First-principles data

Crystal & Symmetry & Case & Method & Remark & ε$_s$ & measured \\
\hline
FrNa2AsS4 & I-42m & +0.75% biaxial strain in the (100) plane & PBEsol & - & 7.5 & - \\
Ag$_2$NbAsO$_6$ & P-1 & - & PBEsol & - & 14.3 & - \\
AgGaSe$_2$O$_8$ & C2/m & - & PBEsol & doubtful & 10.2 & - \\
SrPtSeO6 & P312 & - & r2SCAN+D3(BJ)-ATM & - & 9.1 & - \\
Sr$_2$LaAgF$_8$ & I4/mmm & - & r2SCAN & - & 7.9 & - \\
rhombohedral BeHgZn₂S₄ & R3m, no. 160 & - & PBEsol & doubtful & 11.3 & - \\
tetragonal SrWO$_4$ & - & under uniaxial strain of +0.8% in the [110] direction & r2SCAN & - & 8.7 & unstrained SrWO4 (scheelite, I41/a): static permittivity = 8.1 (ceramic, at microwave frequency) \\
CaZn$_2$PBr$_3$ & Pm & - & r2SCAN & - & 10.0 & - \\
MgZnCd$_2$Te$_4$ & Cm & (010) in-plane biaxial strain of +1.5% & r2SCAN & - & 10.0 & - \\
Sr$_2$OsH$_6$ & Fm-3m & - & PBEsol & - & 10.3 & - \\
LaY$_2$LuO$_6$ & P3m1 & (0001) biaxial strain, ε$_∥$ = -1.5%, ε$_⊥$ = 0 & r2SCAN & - & 18.6 & - \\
Pb$_4$CdSTe$_4$ & R3m & - & PBEsol & doubtful & 128.4 & - \\
RbLiCdSeS & C222$_1$ & - & PBEsol & - & 11.1 & - \\
KGaS2 & I4/mcm & - & PBEsol & - & 8.4 & - \\
Tl$_2$PdHgCl$_6$ & C2/m & applied [001]–[010] shear of +1.5% & r2SCAN & - & 11.2 & - \\
Cs$_4$TlBr$_5$ & I4 & - & PBEsol & - & 8.2 & - \\
Mg$_2$CdP$_2$ & P3m1 & - & PBEsol & doubtful & 26.5 & - \\
Na$_2$Ca$_2$AsP & P-4m2 & - & PBEsol & - & 10.4 & - \\
ordered MgTe$_{0.25}$Se$_{0.75}$ & P6$_3$mc & - & PBEsol & - & 7.6 & - \\
LiLuPtSn & F-43m & - & LDA & - & 24.1 & - \\
MgZn$_5$S$_4$Se$_2$ & P3m1 & (0001) in-plane biaxial strain of -1% & PBEsol & - & 8.9 & - \\
Li2HgBr4 & I-42m & - & r2SCAN+D4 & - & 6.5 & - \\
K$_2$ScSbTe$_3$S & Pm & under uniaxial strain of -2.4% in the [001] direction & r2SCAN & - & 21.3 & - \\
NaGaSe$_2$ & I-42d & - & r2SCAN & - & 8.5 & - \\
BaPtAs$_2$O$_8$ & C2/m & - & r2SCAN & - & 10.3 & - \\
AuGaSe$_2$O$_8$ & C2/m & - & r2SCAN & - & 6.5 & - \\
Sc$_2$SnGeO$_7$ & Cm & - & r2SCAN & - & 12.3 & - \\
Ga$_2$STe$_2$ & Imm2 & at a pressure of 2 GPa & r2SCAN & - & 11.5 & - \\
LiNa3I4 & I-42m & - & r2SCAN & - & 4.2 & - \\
LiAgTa2O6 & R3 & - & PBEsol & - & 60.1 & - \\
ordered Sc$_2$Se$_{2.5}$S$_{0.5}$ & Pm & - & r2SCAN & - & 17.0 & - \\
MgLa2GeO6 & R-3 & - & r2SCAN & - & 25.7 & - \\